{"formula": "Ti2SiS5", "sg": "P1", "xc": "r2SCAN+rVV10", "density ρ [g cm⁻³]": 2.89, "formation energy with respect to competing phases [meV/atom]": 38, "cohesive energy [eV/atom]": 5.04, "D(E_F) [per eV per atom]": 0.36}
{"formula": "Cu3Mg2F8", "sg": "P2/m", "xc": "DFT-r2SCAN", "density ρ [g cm⁻³]": 4.13, "formation energy with respect to competing phases [meV/atom]": 158, "cohesive energy [eV/atom]": 4.16}
{"formula": "SrMnWO6", "sg": "P-31c", "xc": "r2SCAN+U", "enthalpy of formation [eV/atom]": -2.5}
{"formula": "NbCrPt5", "sg": "I4/mmm", "xc": "DFT-r2SCAN", "density ρ [g cm⁻³]": 17.43, "formation energy with respect to competing phases [meV/atom]": 25, "cohesive energy [eV/atom]": 6.04, "D(E_F) [per eV per atom]": 0.67}
{"formula": "BaCr2SnS5", "sg": "P-1", "xc": "DFT-r2SCAN", "density ρ [g cm⁻³]": 3.90, "formation energy with respect to competing phases [meV/atom]": 23, "cohesive energy [eV/atom]": 4.25}
{"formula": "ordered MnHg0.5Cd0.5", "sg": "P4/mmm", "xc": "DFT-r2SCAN", "site magnetic moment (max.) [μB]": 4.18, "saturation magnetisation μ_0M_s [T]": 0.00, "abs(P(E_F)) [%]": 0.00, "FM stabilisation energy against the most favourable competing order [meV per magnetic atom]": -58.4}
{"formula": "K2O (dipotassium oxide)", "sg": "I41/amd", "xc": "DD-RSH-CAM", "calculated energy band gap [eV]": 3.2}
{"formula": "KAuTe", "sg": "P63/mmc", "xc": "r2SCAN+rVV10", "enthalpy of formation [eV/atom]": -0.7}